Relaxed structures from a DFT study of Si on Ga's site in free-standing monolayer GaTe

They can include metastable forms and reference structures, such as a clean host or a free molecule. Learned potentials proposed many of the starting structures, and made any amorphous part.

A slab (Ga71SiTe72, charge +2, net moment 1 μB), relaxed in r2SCAN+rVV10:
144
Lattice="24.3866 0 0 -12.1933 21.1194 0 0 0 21" pbc="T T F"
Te 8.129 2.342 8.041
Te 12.194 2.339 8.045
Te 16.258 2.342 8.041
Te 4.079 2.354 7.996
Te 20.308 2.354 7.998
Te -2.034 5.872 8.016
Te 2.034 5.872 8.017
Te 6.093 5.868 8.041
Te 18.293 5.867 8.041
Te -4.071 9.38 8.043
Te 4.071 9.381 8.041
Te 8.123 9.39 8.047
Te 16.264 9.389 8.046
Te -6.104 12.902 8.041
Te 6.105 12.903 8.041
Te 10.158 12.908 8.042
Te 14.229 12.908 8.042
Te -8.125 16.422 8.016
Te 8.125 16.421 8.017
Te 12.194 16.409 7.995
Te -6.091 19.943 8.017
Te 6.091 19.943 8.017
Te -2.033 19.953 8.042
Te 2.034 19.953 8.042
Te 0 2.341 8.074
Te 10.154 5.861 8.078
Te 14.233 5.861 8.078
Te 0 9.379 8.055
Te 12.194 9.394 8.079
Te -2.04 12.9 8.083
Te 2.041 12.901 8.083
Te -4.071 16.428 8.055
Te 0 16.435 8.083
Te 4.071 16.429 8.055
Te -10.166 19.947 8.078
Te 10.166 19.947 8.075
Ga -0.001 0 9.285
Ga 4.094 0.022 9.265
Ga 16.263 -0.002 9.303
Ga 20.294 0.02 9.265
Ga 2.066 3.532 9.264
Ga 6.099 3.52 9.293
Ga 10.162 3.501 9.307
Ga 14.226 3.501 9.307
Ga 18.287 3.521 9.294
Ga 22.321 3.533 9.264
Ga -4.061 7.035 9.303
Ga 0 7.023 9.293
Ga 4.061 7.036 9.303
Ga 8.114 7.048 9.306
Ga 12.194 7.038 9.304
Ga 16.273 7.048 9.307
Ga -2.041 10.537 9.306
Ga 2.041 10.538 9.306
Ga -6.094 10.56 9.313
Ga 6.094 10.561 9.312
Ga 10.146 10.568 9.307
Ga 14.241 10.568 9.307
Ga -8.129 14.085 9.303
Ga -4.087 14.081 9.307
Ga 0.001 14.078 9.303
Ga 4.088 14.082 9.306
Ga 8.13 14.084 9.303
Ga 12.194 14.077 9.294
Ga -6.111 17.606 9.293
Ga -2.046 17.617 9.306
Ga 2.047 17.617 9.306
Ga 6.11 17.607 9.293
Ga 10.167 17.562 9.264
Ga 14.221 17.562 9.266
Ga -4.07 21.117 9.303
Ga 0 21.116 9.312
Si 0 0 11.711
Ga 4.108 0.05 11.685
Ga 8.118 0 11.732
Ga 16.27 0.001 11.732
Ga 20.279 0.048 11.685
Ga 2.096 3.531 11.684
Ga 6.108 3.526 11.724
Ga 10.162 3.5 11.737
Ga 14.225 3.501 11.737
Ga 18.279 3.525 11.724
Ga 22.291 3.531 11.684
Ga -4.06 7.028 11.732
Ga 0 7.019 11.72
Ga 4.06 7.029 11.732
Ga 8.114 7.049 11.737
Ga 12.194 7.038 11.743
Ga 16.273 7.049 11.737
Ga -2.04 10.536 11.738
Ga 2.041 10.536 11.738
Ga -6.094 10.56 11.739
Ga 6.094 10.561 11.739
Ga 10.146 10.568 11.737
Ga 14.242 10.568 11.737
Ga -8.135 14.088 11.732
Ga -4.089 14.083 11.738
Ga 0.001 14.078 11.745
Ga 4.089 14.083 11.738
Ga 8.135 14.088 11.732
Ga 12.193 14.069 11.725
Ga 10.184 17.536 11.685
Ga 14.203 17.535 11.685
Ga -6.114 17.608 11.72
Ga -2.048 17.618 11.738
Ga 2.049 17.617 11.738
Ga 6.114 17.609 11.72
Ga 0 21.116 11.739
Te 0.001 2.281 12.88
Te -10.216 19.977 12.878
Te 10.217 19.978 12.879
Te 8.122 2.343 12.995
Te 12.194 2.34 13.003
Te 16.264 2.343 12.997
Te 4.073 2.352 13.001
Te 20.314 2.351 13.001
Te -2.019 5.838 12.996
Te 2.019 5.838 12.996
Te 6.091 5.862 12.995
Te 10.153 5.861 12.967
Te 14.234 5.861 12.968
Te 18.296 5.862 12.996
Te -4.066 9.371 13.004
Te 0 9.365 12.982
Te 4.067 9.372 13.004
Te 8.124 9.389 13.001
Te 12.194 9.395 12.967
Te 16.263 9.389 13.003
Te -6.109 12.91 13.004
Te -2.042 12.899 12.964
Te 2.043 12.899 12.964
Te 6.11 12.911 13.005
Te 10.162 12.913 12.995
Te 14.225 12.913 12.995
Te -8.146 16.45 12.997
Te -4.083 16.436 12.982
Te 0 16.437 12.964
Te 4.083 16.435 12.982
Te 12.193 16.417 13.004
Te 8.147 16.45 12.996
Te -6.126 19.947 12.996
Te 6.127 19.947 12.997
Te -2.043 19.954 13.004
Te 2.044 19.954 13.003

A slab (Ga71SiTe72, charge +1), relaxed in r2SCAN+rVV10:
144
Lattice="24.3866 0 0 -12.1933 21.1194 0 0 0 21" pbc="T T F"
Te 8.137 2.347 8.044
Te 12.193 2.345 8.046
Te 16.25 2.346 8.044
Te 4.082 2.355 7.999
Te 20.304 2.356 7.998
Te -2.033 5.878 8.023
Te 2.034 5.878 8.023
Te 6.101 5.872 8.044
Te 10.163 5.867 8.046
Te 14.224 5.867 8.046
Te 18.286 5.872 8.044
Te 0 9.39 8.044
Te 4.066 9.388 8.05
Te 8.128 9.386 8.046
Te 12.193 9.384 8.047
Te 16.258 9.386 8.046
Te -2.031 12.906 8.048
Te 2.032 12.906 8.048
Te 10.158 12.898 8.044
Te 14.229 12.899 8.044
Te -8.119 16.419 8.024
Te -4.061 16.423 8.044
Te 0 16.424 8.048
Te 4.06 16.423 8.043
Te 8.118 16.418 8.023
Te 12.193 16.404 7.999
Te -6.085 19.94 8.023
Te -2.03 19.945 8.05
Te 2.03 19.945 8.05
Te 6.085 19.94 8.024
Te 0 2.343 8.077
Te -4.066 9.388 8.05
Te -6.095 12.903 8.05
Te 6.095 12.903 8.05
Te -10.163 19.946 8.077
Te 10.164 19.947 8.076
Ga 0 -0.001 9.282
Ga 4.098 0.02 9.262
Ga 8.133 0.001 9.302
Ga 12.193 0.003 9.312
Ga 16.253 0.001 9.302
Ga 20.289 0.021 9.262
Ga 2.069 3.537 9.262
Ga 6.107 3.525 9.293
Ga 10.168 3.523 9.308
Ga 14.219 3.523 9.309
Ga 18.279 3.525 9.293
Ga 22.317 3.538 9.262
Ga -4.067 7.042 9.302
Ga 0 7.044 9.293
Ga 4.068 7.042 9.302
Ga 8.135 7.042 9.308
Ga 12.193 7.039 9.31
Ga 16.251 7.042 9.309
Ga -2.033 10.562 9.309
Ga 2.033 10.562 9.309
Ga 6.1 10.557 9.312
Ga 10.161 10.551 9.309
Ga 14.225 10.551 9.309
Ga 18.286 10.557 9.312
Ga -8.128 14.075 9.302
Ga -4.062 14.077 9.309
Ga 0 14.079 9.311
Ga 4.062 14.077 9.309
Ga 8.128 14.074 9.303
Ga 12.193 14.066 9.294
Ga -6.092 17.596 9.293
Ga -2.03 17.597 9.309
Ga 2.03 17.597 9.309
Ga 6.091 17.596 9.293
Ga 10.163 17.558 9.261
Ga 14.222 17.558 9.263
Ga 4.113 0.05 11.682
Ga 8.127 0.004 11.731
Ga 12.193 0.003 11.739
Ga 16.26 0.003 11.731
Ga 20.275 0.05 11.682
Ga 2.099 3.535 11.682
Ga 6.115 3.53 11.722
Ga 10.168 3.523 11.735
Ga 14.218 3.523 11.735
Ga 18.271 3.529 11.722
Ga 22.288 3.535 11.682
Ga 0 7.04 11.719
Ga 4.067 7.035 11.731
Ga 8.136 7.043 11.735
Ga 12.193 7.039 11.737
Ga 16.251 7.043 11.735
Ga 20.32 7.035 11.731
Ga -2.032 10.56 11.735
Ga 2.032 10.56 11.735
Ga 6.1 10.557 11.739
Ga 10.161 10.551 11.735
Ga 14.226 10.551 11.735
Ga 18.286 10.557 11.739
Ga -4.064 14.078 11.735
Ga 0 14.079 11.738
Ga 4.064 14.078 11.735
Ga 8.134 14.078 11.731
Ga 12.193 14.057 11.723
Ga 16.253 14.078 11.731
Ga 10.18 17.533 11.681
Ga 14.206 17.533 11.683
Ga -6.096 17.598 11.719
Ga -2.032 17.598 11.735
Ga 2.031 17.598 11.735
Ga 6.095 17.598 11.719
Si -12.193 21.117 11.708
Te 0 2.282 12.871
Te -10.215 19.977 12.872
Te 10.215 19.977 12.872
Te 8.129 2.347 12.991
Te 12.193 2.347 13.001
Te 16.257 2.347 12.992
Te 4.075 2.353 12.995
Te 20.311 2.353 12.996
Te -2.019 5.844 12.988
Te 2.019 5.844 12.987
Te 6.098 5.865 12.991
Te 10.161 5.866 12.999
Te 14.225 5.866 12.999
Te 18.289 5.865 12.991
Te -4.061 9.379 12.995
Te 0 9.376 12.992
Te 4.061 9.379 12.995
Te 8.13 9.385 13.002
Te 12.193 9.386 12.999
Te 16.257 9.385 13.002
Te -6.101 12.911 12.995
Te -2.033 12.905 12.999
Te 2.033 12.905 12.999
Te 6.101 12.911 12.995
Te 10.162 12.904 12.992
Te 14.225 12.904 12.992
Te -8.141 16.447 12.987
Te -4.073 16.43 12.992
Te 0 16.426 12.999
Te 4.072 16.43 12.993
Te 8.141 16.448 12.987
Te 12.192 16.413 12.996
Te -6.121 19.945 12.988
Te -2.039 19.946 12.995
Te 2.04 19.946 12.995
Te 6.122 19.945 12.987

A slab (Ga71SiTe72, net moment 1 μB), relaxed in r2SCAN+rVV10:
144
Lattice="24.3866 0 0 -12.1933 21.1194 0 0 0 21" pbc="T T F"
Te 4.082 2.344 8.018
Te 8.138 2.348 8.04
Te 16.251 2.347 8.044
Te 20.305 2.341 8.03
Te -0.001 2.398 7.959
Te -2.039 5.874 8.021
Te 2.04 5.877 8.018
Te 6.105 5.872 8.041
Te 18.283 5.87 8.046
Te 0 9.39 8.046
Te -6.085 19.938 8.036
Te -2.026 19.941 8.047
Te 6.094 19.939 8.05
Te 12.195 2.345 8.05
Te 10.164 5.87 8.052
Te 14.225 5.87 8.054
Te -4.07 9.39 8.056
Te 4.07 9.392 8.054
Te 8.132 9.394 8.061
Te 12.194 9.395 8.062
Te 16.255 9.393 8.063
Te -6.099 12.907 8.065
Te -2.034 12.904 8.057
Te 2.036 12.905 8.058
Te 6.1 12.91 8.066
Te 10.164 12.912 8.068
Te 14.222 12.912 8.068
Te -8.135 16.433 8.061
Te -4.064 16.422 8.062
Te 0.002 16.423 8.057
Te 4.068 16.424 8.067
Te 8.138 16.439 8.072
Te 12.19 16.428 8.073
Te -10.16 19.947 8.059
Te 2.031 19.941 8.05
Te 10.177 19.959 8.083
Ga -2.033 3.519 9.247
Ga 2.034 3.521 9.241
Ga 4.081 0.002 9.279
Ga 8.135 0 9.305
Ga 12.195 -0.002 9.31
Ga 16.255 0 9.312
Ga 20.313 0.002 9.301
Ga 0.021 0.072 9.308
Ga 6.106 3.523 9.292
Ga 10.164 3.522 9.307
Ga 14.224 3.522 9.31
Ga 18.28 3.523 9.3
Ga -4.065 7.037 9.304
Ga 0 7.034 9.283
Ga 4.066 7.039 9.301
Ga 8.133 7.043 9.311
Ga 12.194 7.044 9.316
Ga 16.255 7.042 9.314
Ga -6.097 10.561 9.323
Ga -2.033 10.557 9.313
Ga 2.033 10.558 9.312
Ga 6.098 10.563 9.321
Ga 10.163 10.565 9.325
Ga 14.224 10.565 9.325
Ga -8.13 14.086 9.327
Ga -4.063 14.076 9.321
Ga 0 14.076 9.317
Ga 4.065 14.077 9.324
Ga 8.132 14.088 9.33
Ga 12.193 14.081 9.333
Ga -10.164 17.606 9.319
Ga -6.096 17.601 9.314
Ga -2.029 17.6 9.315
Ga 2.031 17.6 9.318
Ga 6.098 17.602 9.326
Ga 10.167 17.612 9.334
Ga 4.103 0.018 11.703
Ga 20.283 0.011 11.725
Ga 2.053 3.478 11.666
Ga 6.114 3.524 11.719
Ga 10.163 3.52 11.734
Ga 14.223 3.519 11.736
Ga 18.271 3.524 11.727
Ga 22.332 3.479 11.673
Ga 0 7.019 11.708
Ga 4.06 7.017 11.731
Ga 8.132 7.042 11.738
Ga 12.194 7.042 11.744
Ga 16.255 7.042 11.74
Ga 20.326 7.016 11.734
Ga -2.031 10.548 11.739
Ga 2.032 10.548 11.739
Ga -6.092 10.552 11.749
Ga 6.092 10.551 11.748
Ga -4.063 14.074 11.747
Ga 0 14.072 11.745
Ga 4.062 14.073 11.75
Ga -6.095 17.604 11.741
Ga -2.029 17.599 11.742
Ga 2.028 17.598 11.745
Ga 14.229 17.588 11.745
Ga -4.055 21.112 11.735
Ga 0 21.116 11.736
Ga 4.054 21.111 11.742
Ga 10.161 10.565 11.751
Ga 14.225 10.565 11.751
Ga -8.128 14.086 11.757
Ga 8.125 14.085 11.761
Ga 12.192 14.082 11.76
Ga 6.094 17.603 11.753
Ga 10.151 17.592 11.761
Si 12.184 21.009 11.769
Te 0.002 2.233 12.899
Te 8.132 2.346 12.99
Te 12.192 2.345 12.994
Te 16.253 2.346 12.996
Te 4.074 2.352 12.971
Te 20.312 2.353 12.981
Te -2.011 5.81 12.967
Te 2.013 5.808 12.963
Te 6.101 5.86 12.992
Te 10.16 5.864 12.998
Te 14.226 5.864 12.999
Te 18.285 5.861 12.997
Te -4.057 9.366 12.999
Te 0 9.357 12.987
Te 4.057 9.365 12.998
Te 8.128 9.384 13.004
Te 12.193 9.389 13.008
Te 16.258 9.385 13.006
Te -6.092 12.9 13.009
Te -2.032 12.893 13.004
Te 2.03 12.892 13.005
Te 6.09 12.897 13.011
Te 10.162 12.908 13.018
Te 14.225 12.909 13.017
Te -8.126 16.442 13.017
Te -4.064 16.427 12.999
Te -0.002 16.421 13.004
Te 4.061 16.424 13.005
Te 8.123 16.435 13.027
Te 12.194 16.438 13.017
Te -2.025 19.945 13.001
Te 2.021 19.944 13.004
Te 10.08 19.941 13.041
Te -10.103 19.958 12.999
Te -6.098 19.953 12.997
Te 6.092 19.951 13.011

A slab (Ga71SiTe72, net moment 1 μB), relaxed in r2SCAN+rVV10:
144
Lattice="24.3866 0 0 -12.1933 21.1194 0 0 0 21" pbc="T T F"
Te 0 2.348 8.042
Te 8.133 2.35 8.029
Te 12.193 2.344 8.041
Te 16.254 2.349 8.03
Te 4.075 2.354 8.016
Te 20.311 2.354 8.016
Te -2.029 5.869 8.017
Te 2.029 5.869 8.017
Te 6.102 5.868 8.029
Te 10.159 5.864 8.034
Te 14.227 5.864 8.034
Te 18.284 5.868 8.029
Te -4.065 9.389 8.036
Te 0 9.387 8.044
Te 4.065 9.389 8.036
Te 8.127 9.386 8.04
Te 12.193 9.386 8.033
Te 16.259 9.386 8.04
Te -6.093 12.901 8.034
Te -2.034 12.904 8.035
Te 2.034 12.904 8.035
Te 6.093 12.901 8.035
Te 10.162 12.899 8.027
Te 14.225 12.898 8.027
Te -8.123 16.423 8.012
Te -4.062 16.424 8.041
Te 0 16.428 8.035
Te 4.062 16.424 8.041
Te 8.123 16.423 8.012
Te 12.193 16.411 8.011
Te -10.151 19.94 8.028
Te -6.094 19.941 8.013
Te -2.028 19.944 8.036
Te 2.028 19.944 8.036
Te 6.094 19.941 8.014
Te 10.152 19.94 8.029
Ga 4.079 0.004 9.26
Ga 8.127 -0.001 9.293
Ga 12.193 -0.002 9.3
Ga 16.259 -0.001 9.293
Ga 20.308 0.005 9.26
Ga 2.044 3.529 9.266
Ga 6.107 3.526 9.288
Ga 10.162 3.521 9.296
Ga 14.225 3.521 9.296
Ga 18.279 3.526 9.288
Ga 22.342 3.529 9.266
Ga -4.064 7.037 9.294
Ga 0 7.035 9.289
Ga 4.064 7.037 9.294
Ga 8.131 7.038 9.296
Ga 12.193 7.038 9.296
Ga 16.256 7.038 9.296
Ga -6.096 10.559 9.299
Ga -2.036 10.561 9.299
Ga 2.036 10.561 9.299
Ga 6.096 10.559 9.299
Ga 10.163 10.557 9.294
Ga 14.224 10.557 9.295
Ga -8.129 14.078 9.291
Ga -4.064 14.074 9.297
Ga 0 14.079 9.298
Ga 4.064 14.074 9.298
Ga 8.129 14.078 9.291
Ga 12.193 14.066 9.285
Ga -6.1 17.6 9.283
Ga -2.029 17.6 9.298
Ga 2.029 17.6 9.298
Ga 6.1 17.6 9.284
Ga 10.158 17.582 9.257
Ga 14.228 17.582 9.257
Ga 12.194 21.109 9.289
Ga 4.086 0.028 11.683
Ga 8.12 -0.001 11.727
Ga 12.193 -0.002 11.727
Ga 16.267 -0.001 11.727
Ga 20.301 0.028 11.684
Ga 2.067 3.528 11.689
Ga 6.113 3.53 11.716
Ga 10.162 3.52 11.723
Ga 14.225 3.52 11.723
Ga 18.274 3.529 11.716
Ga 22.32 3.528 11.689
Ga -4.059 7.034 11.728
Ga 0 7.029 11.716
Ga 4.059 7.034 11.728
Ga 8.13 7.039 11.722
Ga 12.193 7.038 11.726
Ga 16.257 7.039 11.722
Ga -6.096 10.56 11.726
Ga -2.036 10.56 11.726
Ga 2.036 10.56 11.725
Ga 6.096 10.56 11.725
Ga 10.162 10.557 11.721
Ga 14.225 10.557 11.721
Ga -8.132 14.085 11.725
Ga -4.066 14.075 11.724
Ga 0 14.079 11.728
Ga 4.066 14.075 11.724
Ga 8.132 14.085 11.725
Ga 12.193 14.059 11.713
Ga -6.106 17.604 11.711
Ga -2.03 17.602 11.724
Ga 2.03 17.602 11.725
Ga 6.106 17.604 11.712
Ga 10.176 17.564 11.68
Ga 14.211 17.565 11.68
Si -0.001 0.008 11.758
Te 0 2.352 12.943
Te -10.173 19.949 12.927
Te 10.172 19.948 12.928
Te 12.193 2.346 12.982
Te 4.072 2.35 12.972
Te 8.129 2.351 12.986
Te 16.257 2.351 12.986
Te 20.314 2.35 12.972
Te -2.018 5.841 12.987
Te 2.018 5.84 12.987
Te 6.101 5.864 12.986
Te 10.157 5.863 12.985
Te 14.229 5.863 12.985
Te 18.285 5.864 12.986
Te -4.065 9.388 12.988
Te 0 9.377 12.975
Te 4.065 9.388 12.988
Te 8.13 9.386 12.981
Te 12.193 9.39 12.984
Te 16.257 9.386 12.981
Te -6.097 12.906 12.987
Te -2.036 12.905 12.989
Te 2.036 12.905 12.989
Te 6.097 12.905 12.987
Te 10.165 12.902 12.983
Te 14.221 12.902 12.983
Te -4.074 16.431 12.972
Te 0 16.43 12.988
Te 4.074 16.431 12.973
Te 12.193 16.416 12.969
Te -8.147 16.453 12.979
Te 8.147 16.452 12.979
Te -6.13 19.945 12.982
Te -2.033 19.945 12.987
Te 2.033 19.945 12.987
Te 6.13 19.945 12.982

A slab (Ga71SiTe72, charge +1), relaxed in HSE06:
144
Lattice="24.5458 0 0 -12.2729 21.2573 0 0 0 21" pbc="T T F"
Te 4.109 2.372 7.994
Te 8.19 2.362 8.039
Te 12.273 2.361 8.041
Te 16.356 2.362 8.039
Te 20.436 2.373 7.992
Te -2.047 5.917 8.018
Te 2.047 5.916 8.019
Te 6.141 5.911 8.039
Te 10.229 5.906 8.042
Te 14.317 5.906 8.042
Te 18.405 5.911 8.039
Te -4.092 9.449 8.046
Te 4.092 9.449 8.045
Te 8.182 9.448 8.041
Te 12.273 9.446 8.042
Te 16.364 9.448 8.042
Te 0 9.452 8.039
Te -6.135 12.989 8.046
Te -2.045 12.991 8.043
Te 2.045 12.991 8.043
Te 6.135 12.988 8.045
Te 10.224 12.983 8.039
Te 14.322 12.983 8.039
Te -8.173 16.527 8.02
Te -4.087 16.531 8.039
Te 0 16.532 8.043
Te 4.087 16.531 8.038
Te 8.172 16.526 8.018
Te 12.273 16.512 7.993
Te -6.126 20.072 8.019
Te -2.044 20.076 8.045
Te 2.043 20.076 8.045
Te 6.125 20.072 8.018
Te 0 2.359 8.071
Te -10.231 20.078 8.072
Te 10.231 20.079 8.072
Ga 4.124 0.022 9.249
Ga 20.421 0.023 9.249
Ga 2.082 3.56 9.249
Ga 22.463 3.56 9.248
Ga 10.231 17.673 9.248
Ga 0 0.001 9.266
Ga 8.186 0.002 9.29
Ga 12.273 0.003 9.3
Ga 16.359 0.002 9.29
Ga 6.148 3.55 9.28
Ga 10.234 3.547 9.296
Ga 14.312 3.547 9.296
Ga 18.397 3.55 9.28
Ga -4.094 7.088 9.291
Ga 0 7.091 9.28
Ga 4.095 7.088 9.29
Ga 8.189 7.089 9.296
Ga 12.273 7.086 9.297
Ga 16.357 7.089 9.296
Ga -2.046 10.631 9.297
Ga 2.046 10.631 9.297
Ga 6.14 10.627 9.299
Ga 10.228 10.621 9.296
Ga 14.318 10.621 9.296
Ga 18.406 10.627 9.3
Ga -8.181 14.167 9.291
Ga -4.089 14.17 9.297
Ga 0 14.171 9.298
Ga 4.089 14.17 9.296
Ga 8.181 14.167 9.29
Ga 12.273 14.157 9.281
Ga -6.132 17.712 9.281
Ga -2.043 17.713 9.297
Ga 2.043 17.713 9.296
Ga 6.132 17.712 9.28
Ga 14.315 17.674 9.25
Si 0 -0.001 11.712
Ga 8.18 0.005 11.745
Ga 16.367 0.004 11.744
Ga 4.137 0.052 11.694
Ga 20.411 0.052 11.694
Ga 10.234 3.546 11.748
Ga 14.312 3.547 11.748
Ga 2.112 3.555 11.694
Ga 6.156 3.554 11.735
Ga 18.39 3.554 11.735
Ga 22.434 3.555 11.693
Ga 0 7.085 11.732
Ga 4.094 7.081 11.744
Ga 8.189 7.09 11.748
Ga 16.357 7.089 11.748
Ga 20.453 7.081 11.745
Ga -2.045 10.628 11.749
Ga 2.045 10.628 11.748
Ga 10.227 10.621 11.748
Ga 14.319 10.621 11.748
Ga 12.273 14.15 11.735
Ga -4.091 14.171 11.749
Ga 4.091 14.171 11.748
Ga 8.187 14.171 11.744
Ga 16.359 14.171 11.745
Ga -6.137 17.715 11.732
Ga -2.045 17.714 11.748
Ga 2.045 17.714 11.748
Ga 6.137 17.714 11.731
Ga 10.25 17.651 11.693
Ga 14.296 17.65 11.695
Ga 12.273 0.004 11.752
Ga 12.273 7.086 11.75
Ga 6.14 10.627 11.752
Ga 18.406 10.627 11.753
Ga 0 14.171 11.751
Te 0 2.281 12.872
Te -10.296 20.117 12.872
Te 10.296 20.116 12.872
Te 4.102 2.369 13.001
Te 8.182 2.363 12.998
Te 12.273 2.363 13.007
Te 16.364 2.363 12.997
Te 20.444 2.368 13.001
Te -2.031 5.879 12.992
Te 2.032 5.879 12.992
Te 6.138 5.904 12.998
Te 10.228 5.905 13.005
Te 14.318 5.905 13.005
Te 18.408 5.904 12.998
Te -4.087 9.44 13.001
Te 0 9.436 12.998
Te 4.088 9.44 13.001
Te 8.183 9.447 13.007
Te 12.273 9.448 13.005
Te 16.363 9.447 13.008
Te -6.141 12.997 13.001
Te -2.046 12.99 13.004
Te 2.047 12.99 13.004
Te 6.141 12.997 13
Te 10.229 12.99 12.998
Te 14.317 12.99 12.998
Te -4.101 16.539 12.998
Te 0 16.535 13.004
Te 4.101 16.539 12.998
Te 12.272 16.521 13.001
Te -8.197 16.558 12.992
Te 8.197 16.558 12.991
Te -6.165 20.077 12.993
Te -2.053 20.077 13.001
Te 2.054 20.077 13.001
Te 6.166 20.077 12.991

A slab (Ga71SiTe72, net moment 1 μB), relaxed in HSE06:
144
Lattice="24.5458 0 0 -12.2729 21.2573 0 0 0 21" pbc="T T F"
Te 0 2.357 8.044
Te 4.097 2.369 8.017
Te 8.184 2.364 8.027
Te 12.273 2.361 8.033
Te 16.362 2.364 8.028
Te 20.45 2.368 8.019
Te -2.043 5.905 8.021
Te 2.043 5.906 8.02
Te 6.139 5.906 8.027
Te 10.227 5.904 8.029
Te 14.32 5.903 8.029
Te 18.407 5.906 8.027
Te -4.091 9.449 8.031
Te 0 9.448 8.036
Te 4.091 9.449 8.03
Te 8.18 9.447 8.03
Te 12.273 9.447 8.027
Te 16.366 9.447 8.03
Te -6.134 12.987 8.028
Te -2.046 12.99 8.03
Te 2.046 12.99 8.03
Te 6.134 12.987 8.028
Te 10.227 12.985 8.021
Te 14.319 12.985 8.022
Te -8.177 16.53 8.01
Te -4.089 16.533 8.032
Te 0 16.535 8.03
Te 4.09 16.533 8.032
Te 8.178 16.53 8.01
Te 12.273 16.523 8.006
Te -10.217 20.071 8.017
Te -6.135 20.076 8.014
Te -2.043 20.077 8.031
Te 2.044 20.077 8.032
Te 6.136 20.075 8.015
Te 10.219 20.071 8.02
Ga 10.225 17.705 9.247
Ga 14.321 17.705 9.246
Ga 4.097 0.002 9.253
Ga 8.18 0 9.282
Ga 12.273 0 9.286
Ga 16.366 0 9.283
Ga 20.45 0.002 9.255
Ga -2.05 3.548 9.266
Ga 2.05 3.548 9.264
Ga 6.143 3.547 9.278
Ga 10.228 3.544 9.283
Ga 14.318 3.543 9.283
Ga 18.404 3.547 9.279
Ga -4.09 7.084 9.284
Ga 0 7.082 9.28
Ga 4.09 7.085 9.284
Ga 8.183 7.085 9.282
Ga 12.273 7.085 9.282
Ga 16.364 7.085 9.282
Ga -6.136 10.628 9.283
Ga -2.048 10.63 9.285
Ga 2.048 10.63 9.285
Ga 6.136 10.628 9.283
Ga 10.228 10.626 9.279
Ga 14.318 10.626 9.279
Ga -8.182 14.171 9.278
Ga -4.091 14.169 9.282
Ga 0 14.172 9.284
Ga 4.092 14.169 9.283
Ga 8.182 14.171 9.278
Ga 12.273 14.163 9.27
Ga -6.14 17.716 9.271
Ga -2.044 17.716 9.284
Ga 2.044 17.716 9.284
Ga 6.14 17.716 9.272
Ga 12.275 21.237 9.305
Ga 4.101 0.024 11.703
Ga 8.174 -0.001 11.74
Ga 12.273 0 11.739
Ga 16.372 -0.001 11.741
Ga 20.443 0.022 11.705
Ga 10.228 3.543 11.735
Ga 14.318 3.543 11.736
Ga 2.071 3.554 11.714
Ga 6.146 3.55 11.732
Ga 18.4 3.55 11.733
Ga 22.476 3.554 11.715
Ga -4.086 7.086 11.742
Ga 0.001 7.079 11.734
Ga 4.086 7.086 11.742
Ga 8.182 7.086 11.734
Ga 12.273 7.085 11.736
Ga 16.364 7.086 11.735
Ga -6.136 10.63 11.736
Ga -2.048 10.63 11.738
Ga 2.049 10.63 11.738
Ga 6.136 10.63 11.736
Ga 10.227 10.627 11.731
Ga 14.319 10.627 11.731
Ga -8.183 14.176 11.735
Ga -4.094 14.171 11.735
Ga 0 14.173 11.738
Ga 4.093 14.17 11.735
Ga 8.182 14.176 11.736
Ga 12.273 14.156 11.724
Ga -6.147 17.719 11.724
Ga -2.046 17.717 11.736
Ga 2.046 17.717 11.737
Ga 6.146 17.719 11.726
Ga 10.241 17.687 11.696
Ga 14.303 17.688 11.695
Si -0.003 0.021 11.813
Te 0.001 2.407 12.985
Te 4.095 2.365 12.982
Te 8.182 2.366 12.99
Te 12.273 2.363 12.988
Te 16.364 2.366 12.991
Te 20.451 2.364 12.983
Te -2.037 5.89 12.994
Te 2.038 5.89 12.994
Te 6.14 5.905 12.99
Te 10.225 5.904 12.987
Te 14.321 5.904 12.988
Te 18.406 5.905 12.991
Te 0 9.443 12.984
Te 8.183 9.448 12.986
Te 12.273 9.45 12.985
Te 16.363 9.448 12.986
Te -4.093 9.453 12.992
Te 4.093 9.453 12.992
Te -6.137 12.991 12.989
Te -2.048 12.992 12.99
Te 2.048 12.992 12.99
Te 6.137 12.99 12.989
Te 10.23 12.987 12.984
Te 14.315 12.987 12.984
Te -4.101 16.539 12.98
Te 0 16.537 12.99
Te 4.1 16.538 12.98
Te 12.273 16.525 12.974
Te -8.2 16.554 12.979
Te 8.199 16.552 12.981
Te -10.231 20.069 12.95
Te -6.166 20.078 12.984
Te -2.047 20.077 12.991
Te 2.046 20.077 12.991
Te 6.164 20.077 12.986
Te 10.226 20.065 12.954
